With r2SCAN, we obtain for Zr6CdPb (P-6m2) a formation energy of -0.1 eV/atom.

Calculations on CoTh2N3 (Immm) with r2SCAN yield a formation energy of -1.4 eV/atom.

With r2SCAN+U, we obtain for alpha-CdCrO4 a formation energy of -1.6 eV/atom.

Calculations on Co4O5 (P-1) with r2SCAN+U+rVV10 yield a formation energy of -1.1 eV/atom.

With r2SCAN, we obtain for strontium hafnium oxide (SrHfO3) (Pnma, #62) a formation energy of -3.7 eV/atom. As measured, SrHfO3 (Pnma) has a formation enthalpy of -426.26 kcal/mol (298 K).

With r2SCAN, we obtain for Cr2PN3 (Cmc21) a formation energy of -0.5 eV/atom.

Calculations on cesium cobalt oxide (Cs2CoO3) (Cm, #8) with r2SCAN+U yield a formation energy of -1.3 eV/atom.

Calculations on rubidium mercury selenide (Rb2HgSe2) (Ibam, #72) with r2SCAN yield a formation energy of -1.0 eV/atom.

With r2SCAN+rVV10, we obtain for rubidium lanthanum sulfide (Rb2LaS2) (R-3m, #166) a formation energy of -1.7 eV/atom.

With r2SCAN+rVV10, we obtain for Tl2AuPTe4 (I-42m, #121) a formation energy of -0.1 eV/atom.

With r2SCAN, we obtain for intermetallic LaPdCu (Pnma, #62) a formation energy of -0.6 eV/atom.

Calculations on chalcopyrite LiInTe2 (I-42d, #122) with PBE yield a formation energy of -0.6 eV/atom.